DFT results

Task: estimate the r²SCAN result for a symmetric Σ7 (321)[-111] tilt grain boundary in NiAl (CsCl structure) decorated with S on Al sites (3.26 solute atoms per nm²) (remark: the solute changed the boundary's structure).
Answer: smallest distance between an sulfur atom and any nickel atom 2.25 Å, smallest distance between an sulfur atom and any aluminum atom 2.61 Å, Bader charge on the sulfur solute -0.87 e and expansion normal to the boundary relative to the clean boundary 0.03 Å